Calculated properties

Within DFT-r2SCAN, FeMnZrP2 (space group No. 22) is found to have a mean density of states in a window of roughly ±0.4 eV centred on EF of 0.544 states/eV per atom. Within HSEsol, ZnPdSc2 (space group No. 123) is found to have a mean density of states in a window of roughly ±0.4 eV centred on EF of 0.504 states/eV per atom. Within optB88-vdW, WNb3Ta2 (space group No. 8) is found to have a mean density of states in a window of roughly ±0.4 eV centred on EF of 1.196 states/eV per atom. Within v2-sregTM, PbFe2O4 spinel (remark: not the ground state) is found to have a mean density of states in a window of roughly ±0.4 eV centred on EF of 0.540 states/eV per atom, a near-EF spin polarization of -41.16 % and a maximum site-projected spin moment of 3.944 μB. Within DFT (LDA), In3Cu3AuAg2Y3 (space group No. 44) is found to have a mean density of states in a window of roughly ±0.4 eV centred on EF of 0.385 states/eV per atom. Within optB86b-vdW, MoPd2Ir (space group Cmcm) is found to have a mean density of states in a window of roughly ±0.4 eV centred on EF of 0.861 states/eV per atom. Within mBEEF, face-centered cubic elemental rhodium is found to have a mean density of states in a window of roughly ±0.4 eV centred on EF of 1.234 states/eV per atom. ZrV2N3 (space group P4/nmm) was studied in rev-vdW-DF2, where its mean density of states in a window of roughly ±0.4 eV centred on EF equals 0.726 states/eV per atom. HgSn2PbTe4 (space group No. 10) was studied in r²SCAN+SOC, where its mean density of states in a window of roughly ±0.4 eV centred on EF equals 0.346 states/eV per atom. Within DFT (LDA), RhPtCu2Te8 (space group C2/m) is found to have a mean density of states in a window of roughly ±0.4 eV centred on EF of 0.432 states/eV per atom. Mo4Sr2Si3GeC2 (space group No. 107) was studied in DFT-r2SCAN, where its mean density of states in a window of roughly ±0.4 eV centred on EF equals 0.428 states/eV per atom, its highest zone-center phonon frequency of the computed cell equals 704.1 cm⁻¹ and its ΔE_mix vs. P4/mmm SrMo2Si2C and P4/mmm SrMo2Ge2C equals -1.097 meV per atom. Within WC, Ga3AlPBi3 (space group No. 25) is found to have a mean density of states in a window of roughly ±0.4 eV centred on EF of 0.085 states/eV per atom. Ge2MnTe4 (space group No. 12) was studied in DFT-r2SCAN, where its mean density of states in a window of roughly ±0.4 eV centred on EF equals 0.405 states/eV per atom, its near-EF spin polarization equals 12.85 %, its highest zone-center phonon frequency of the computed cell equals 217.3 cm⁻¹ and its maximum site-projected spin moment equals 4.131 μB. Bi2Zn2Sr (space group No. 12) was studied in rMS-RPBEl, where its mean density of states in a window of roughly ±0.4 eV centred on EF equals 0.094 states/eV per atom. AlB2 (aluminium diboride) (space group No. 191) was studied in DFT-r2SCAN, where its mean density of states in a window of roughly ±0.4 eV centred on EF equals 0.117 states/eV per atom, its direction-averaged ωp equals 9.149 eV, its in-plane Drude plasma frequency equals 8.387 eV, its c-axis Drude plasma frequency equals 10.51 eV, its direction-averaged resistivity scaling figure of merit (ρ0λ) equals 9.233 10⁻¹⁶ Ω m² and its product of resistivity and electron mean free path in the ab plane equals 11.31 10⁻¹⁶ Ω m². Within r²SCAN+SOC, Al2ZrZn3Ir6 (space group No. 71) is found to have a mean density of states in a window of roughly ±0.4 eV centred on EF of 0.231 states/eV per atom and a ΔE_mix vs. Fm-3m Ir2ZnAl and Fm-3m Ir2ZnZr of -2.605 meV per atom. Within DFT-PBEsol, Sc6AsP2S3 (space group C2/m) is found to have a mean density of states in a window of roughly ±0.4 eV centred on EF of 0.374 states/eV per atom, a modulus of rigidity (Hill average) of 65.88 GPa, a Hill-averaged Young's modulus of 162.7 GPa, a highest zone-center phonon frequency of the computed cell of 351.7 cm⁻¹, a ΔE_mix vs. R-3m Sc2AsS and R-3m Sc2PS of 1.673 meV per atom and a Poisson's ratio (Hill) of 0.235. ordered Ga0.875Al0.125Te (space group No. 156) (using the Ga7AlSe8 cell parameters) was studied in DFT (LDA), where its mean density of states in a window of roughly ±0.4 eV centred on EF equals 0.064 states/eV per atom. HfTiZn2 (space group P4/mmm) was studied in DFT-r2SCAN, where its mean density of states in a window of roughly ±0.4 eV centred on EF equals 0.791 states/eV per atom and its highest zone-center phonon frequency of the computed cell equals 267.4 cm⁻¹. Au2PtNi (space group No. 10) was studied in DFT-r2SCAN, where its mean density of states in a window of roughly ±0.4 eV centred on EF equals 0.650 states/eV per atom, its near-EF spin polarization equals -49.97 %, its highest zone-center phonon frequency of the computed cell equals 200.2 cm⁻¹, its maximum site-projected spin moment equals 0.990 μB and its ΔE_mix vs. R-3m PtAu and R-3m NiAu equals -21.50 meV per atom. Ta2ZrHfSe8 (space group No. 12) was studied in rVV10, where its mean density of states in a window of roughly ±0.4 eV centred on EF equals 0.391 states/eV per atom, its modulus of rigidity (Hill average) equals 25.09 GPa, its Hill-averaged Young's modulus equals 61.94 GPa, its highest zone-center phonon frequency of the computed cell equals 251.7 cm⁻¹, its ΔE_mix vs. P-3m1 HfTaSe4 and P-3m1 ZrTaSe4 equals 0.144 meV per atom and its Poisson's ratio (Hill) equals 0.234. Pt5S3Se5Te2 (space group P3m1) was studied in optB86b-vdW, where its mean density of states in a window of roughly ±0.4 eV centred on EF equals 0.310 states/eV per atom. Within AM05, NbVPt3Zn (space group I4/mmm) is found to have a mean density of states in a window of roughly ±0.4 eV centred on EF of 0.616 states/eV per atom. Within DFT (LDA), Ti6Zr3CN2 (space group No. 12) is found to have a mean density of states in a window of roughly ±0.4 eV centred on EF of 0.750 states/eV per atom. CuRh3Al4 (space group Im-3m) was studied in DFT-PBEsol, where its mean density of states in a window of roughly ±0.4 eV centred on EF equals 0.428 states/eV per atom, its modulus of rigidity (Hill average) equals 46.21 GPa, its Hill-averaged Young's modulus equals 128.3 GPa, its highest zone-center phonon frequency of the computed cell equals 338.8 cm⁻¹ and its Poisson's ratio (Hill) equals 0.388. Y3As2Se (space group No. 12) was studied in DFT-PBEsol, where its mean density of states in a window of roughly ±0.4 eV centred on EF equals 0.280 states/eV per atom and its highest zone-center phonon frequency of the computed cell equals 214.1 cm⁻¹. Within rev-vdW-DF2, WTa5CN5 (space group No. 156) is found to have a mean density of states in a window of roughly ±0.4 eV centred on EF of 0.225 states/eV per atom. Within DFT-r2SCAN, Ni3ZnSr2Si4N2 (space group No. 21) is found to have a mean density of states in a window of roughly ±0.4 eV centred on EF of 0.338 states/eV per atom, a highest zone-center phonon frequency of the computed cell of 958.1 cm⁻¹ and a ΔE_mix vs. I4/mmm SrNi2Si2N and I4/mmm SrZn2Si2N of -1.562 meV per atom. Within DFT-HSE06, L10 ZnPd is found to have a mean density of states in a window of roughly ±0.4 eV centred on EF of 0.257 states/eV per atom. Within DFT-PBEsol, SnGaAg2Sr (space group No. 5) (remark: doubtful: it relaxed to a cell whose proportions differ from the given one's by over 8%) is found to have a mean density of states in a window of roughly ±0.4 eV centred on EF of 0.427 states/eV per atom. ReIr5 (space group Cmmm) was studied in DFT (LDA), where its mean density of states in a window of roughly ±0.4 eV centred on EF equals 0.770 states/eV per atom. Within DFT-r2SCAN, InCoIrSc (space group No. 119) is found to have a mean density of states in a window of roughly ±0.4 eV centred on EF of 0.411 states/eV per atom and a highest zone-center phonon frequency of the computed cell of 274.0 cm⁻¹.